Calculated properties

According to HSE06 ΔSCF on r2SCAN+rVV10 geometries, a C atom (in C2H5; bonded to 3 H and C) of reacted C2H4 (turned into C2H5 (with H from the slab, on Si)) on H–Si(111) (one Si–H bond per top-layer atom) (θ = 0.87 nm⁻²) (remark: not checked against measurements; other products may be lower) has a C 1s core-level shift with respect to C bound to 2 H and another C in gaseous C2H4 of -1.46 eV.
According to transition-state theory on optB88-vdW//r2SCAN+rVV10, the reaction Ru(tmm)(CO)3 → Ru(tmm)(CO)2* + CO (Ru(tmm)(CO)3 = tricarbonyl(trimethylenemethane)ruthenium) on amorphous Al2O3 surface with 7.2 F atoms per nm² (1.11 nm² surface unit cell, gas-phase pressure of 10 Pa) (remark: r2SCAN+rVV10 missed its lab check on sticking probabilities; one patch of a glass that a learned potential made; the slab has a lower form) has a log10 of the net rate per site in s⁻¹ at 150 °C, ignoring competing reactions of -6.3, a log10 of the net rate per site in s⁻¹ at 250 °C, ignoring competing reactions of -5.2, a log10 of the net rate per site in s⁻¹ at 350 °C, ignoring competing reactions of -4.4 and a log10 of the net rate per site in s⁻¹ at 450 °C, ignoring competing reactions of -3.9.
At the ωB97M-V//ωB97X-D3(BJ) level, the gas-phase dissociative electron attachment e⁻ + InF3(OMe2) → InF3⁻ + Me2O (remark: not checked against measurements) shows a thermochemical onset at 0 K of -1.28 eV.
According to detailed balance with unit sticking on optB88-vdW//rev-vdW-DF2, cyclo[CH(SiCl3)CHCHCHCH] adsorbed on Ni/Si-terminated NiSi(010) (axes b < a < c) (remark: the same calculation in rev-vdW-DF2 missed its lab check on binding energies) has a common logarithm of the desorption rate coefficient k_des in s⁻¹ at 200 °C of -4.2, a common logarithm of the desorption rate coefficient k_des in s⁻¹ at 300 °C of -0.1 and a common logarithm of the desorption rate coefficient k_des in s⁻¹ at 400 °C of 2.8.
According to LAK on r2SCAN geometries, a Zn atom (bonded to 4 O; 3.06 Å from the defect) at an O vacancy (charge 0; the missing O was bonded to 1 Ga and 3 Zn; nearest metals Zn at 1.5 Å, Zn at 1.6 Å, Zn at 1.9 Å, Ga at 2.6 Å and Zn at 3.1 Å) in a-In–Ga–Zn–O with cation ratio In:Ga:Zn = 1:3:6 (remark: such values missed their lab check; a learned potential made the glass; includes a lasting rearrangement of the glass) has a ⁶⁷Zn C_Q of 15.2 MHz.
At the B2GP-PLYP-D3(BJ)//ωB97X-D3(BJ) level, the dissociative (e,2e) ionization of gas-phase WCl3(OH) to OH⁺ and neutral WCl3 (remark: not checked against measurements) shows a thermochemical onset at 0 K of 17.16 eV.
At the DD-RSH-CAM level, Ge-site As in quartz-type GeO2 shows a nearest-neighbour As–O distance, charge state +1 of 1.65 Å, an As displacement from the ideal lattice site, charge state +1 of 0.05 Å, a nearest-neighbour As–O distance, charge state -1 of 1.74 Å and an As displacement from the ideal lattice site, charge state -1 of 0.24 Å.
At the LAK on r2SCAN geometries level, an In atom (bonded to 6 O; 3.59 Å from the defect) at interstitial H (charge -1; as H on metal; nearest metals Zn at 1.8 Å, In at 1.9 Å, Zn at 2.9 Å, Ga at 3.0 Å and Zn at 3.2 Å) in a-In–Ga–Zn–O with cation ratio In:Ga:Zn = 1:1:2 (remark: such values missed their lab check, which had only other elements; a learned potential made the glass; usually not the lowest form at this charge) shows an indium-115 quadrupolar coupling C_Q of -122 MHz.
According to r2SCAN, hcp Ru(0001) with an ordered adlayer of one H atom per primitive surface cell (p(1×1) cell) (remark: the layer's order was imposed) has an average Ru-H bonding distance, added atoms to substrate atoms of 1.87 Å.
According to RPBE, Cl substituting for Co at the coincidence interface of Si-terminated CoSi2(111) with N-terminated WC-type TaN(0001) (solute coverage 1 atom per 0.86 nm², 7:12 coincidence cell, 10.9° rotation, TaN strained -2.2% and -2.2%) (remark: the same calculation in r2SCAN missed its lab check; an idealized interface, with no sites tried inside the TaN; a lower structure may exist; the clean interface may be only metastable; the conductor would break within itself first; the fracture surfaces are metastable) has a Rice-Wang change in work of separation per solute atom, solute on the CoSi2 fracture surface (negative if embrittling) of -2.34 eV.
According to RPBE//rev-vdW-DF2, the reaction SiN(C(CH3)(NCH3))(CH3)* → Me-amd* + Si* on Ir(111) (Me-amd: N,N'-dimethylacetamidinate) (remark: not checked against measurements) has a Δ_rE for separately adsorbed species of -0.04 eV.
According to ωB97X-D3(BJ), the gas-phase addition MoO2Br2 + SiH4 → MoO(SiH3)(OH)Br2 has a H–Si distance in the product (broken bond) of 4.58 Å, a H-Si Mayer BO (cleaved bond, product) of 0.00, a Mo-Si distance in the product (new bond) of 2.57 Å, a Mayer bond order (MBO) of the newly formed Mo–Si bond in the product of 0.86, a H-O distance in the product (new bond) of 0.97 Å and a Mayer bond order (MBO) of the newly formed H–O bond in the product of 0.94.
According to PBE0-D3(BJ)//ωB97X-D3(BJ), the gas-phase ligand exchange TaBr5 + SiH3N(CH3)2 → Ta(N(CH3)2)Br4 + SiH3Br (remark: not checked against measurements) has an activation enthalpy at 298 K relative to the separated reactants on the singlet surface of 16.7 kJ mol⁻¹.
At the r2SCAN level, slip by 1/2[110] on (001) in BN (space group F-43m) (between atomic planes 0.90 Å apart) shows a magnitude of the slip displacement vector of 2.552 Å.
According to transition-state theory on ωB97M-V//r2SCAN+rVV10, the reaction C6H6N* + H2 → aniline + H* at a full inhibitor layer of aniline (bound by aniline + OH* → C6H6N* + H2O; 4.2 per nm²) on amorphous HfO2 with 6.7 OH per nm² (1.19 nm² cell, gas at 10 Pa) (remark: r2SCAN+rVV10 missed its lab check on layers' densities and losses; one patch of a glass that a learned potential made) has a decadic logarithm of the rate constant for release of the gaseous product from the surface in s⁻¹ at 250 °C of 11.7.
According to PBEsol, the step along [1-11] on the (110) surface of WSi2 (C11b structure, unreconstructed, one layer high, from the vicinal (2 1 -1) surface with terraces 5.9 Å wide, lowest-energy edge termination in PBEsol at midway chemical potentials, whose least coordinated atom is Si with 5 neighbours, stoichiometric) (remark: such dipoles came out smaller than the few measured ones) has a step-induced dipole moment μ per edge repeat (μ > 0 lowers the work function) of -0.185 D.